Computed values

1. K2AuBrCl3 (Amm2): optB88-vdW (remark: doubtful: it includes the strain energy of another functional's geometry) energy relative to the composition-weighted average of K2AuBr4 and K2AuCl4 in their P4/mmm forms -0.634 meV atom⁻¹